BaZn(CO3)2 in R-3 by r2SCAN+rVV10 -> bulk elastic modulus 83 GPa
Ni3N in P6322, interstitial Cu by DFT (r2SCAN) -> binding energy Eb of one inserted Cu atom -3.06 eV, volume occupied by a single inserted Cu atom 17.7 Å3, net spin moment change of the simulation cell after inserting one copper atom 0.00 μ_B
intermetallic UIr2 in #227 by DFT (r2SCAN) -> spin polarization of the current (negative for minority spin) -10 %, ωp,min over all directions 3.47 eV, plasma frequency maximized over polarization directions 3.47 eV, ρλ figure of merit 11.0 10⁻¹⁶ Ω m², ρ0λ along the optimal transport axis 11.0 10⁻¹⁶ Ω m², ρλ figure of merit along the least favorable axis 11.0 10⁻¹⁶ Ω m²
magnesium fluoride in #205 by DFT (r2SCAN) -> magnetic moment per atom 0.00 μB per atom
zinc beryllium selenide Zn2BeSe3 in #119 by r2SCAN+rVV10 -> magnetic moment per atom 0.00 μB per atom
potassium barium niobium oxide KBa2Nb3O9 in #164 by DFT (r2SCAN) -> magnetic moment per atom 0.00 μB per atom
titanium germanide TiGe in #225 by DFT (r2SCAN) -> ΔHf -0.54 eV atom⁻¹
intermetallic TaRu7 in #187, interstitial Be (Be_i) by DFT (r2SCAN) -> binding energy Eb of one inserted Be atom -1.47 eV, volume occupied by a single inserted Be atom 9.2 Å3, net spin moment change of the simulation cell after inserting one beryllium atom 0.00 μ_B
PbMo2O5(SeO3)2 in #2 by hybrid DFT (HSE06) -> theoretical Eg^dir 3.80 eV, theoretical band gap with SOC 3.67 eV, mass density 4.71 g cm⁻³, formation energy ΔEcp relative to the most competing phases -11 meV atom⁻¹
vanadium carbide V4C3 in #65 by revTPSS -> mass density 5.81 g cm⁻³, DOS at the Fermi level 0.62 per eV per atom
SrAg2GeS4 in #23 by DFT (r2SCAN) -> theoretical Eg^dir 1.02 eV
manganese rhodium telluride Mn2RhTe6 in #162 by DFT (r2SCAN) -> bulk elastic modulus 31 GPa
tungstic oxide in #129 by r2SCAN+U+rVV10 -> particle elongation (Gibbs–Wulff construction) 1, particle flatness (Wulff model) 1.76, dominant facet family's share of the equilibrium crystal shape (ECS) area 65 %, mean specific surface energy of the Wulff polyhedron 0.67 J/m², energy of formation of a 5 nm nanocrystal -2.097 eV atom⁻¹, equilibrium morphology sphericity 0.875
Ba8SnGe7O24 in #1 by hybrid DFT (HSE06) -> theoretical band gap with SOC 5.09 eV, mass density 5.04 g cm⁻³, formation energy ΔEcp relative to the most competing phases 46 meV atom⁻¹
intermetallic Ta5Nb2W5(311) surface in #12 by DFT (r2SCAN) -> vacuum work function 4.74 eV
ruthenium niobium oxide RuNbO4 in #12, spin polarisation off by DFT (r2SCAN) -> mass density 6.43 g cm⁻³, cohesive energy (E_coh) 6.04 eV atom⁻¹, DOS at the Fermi level 0.514 per eV per atom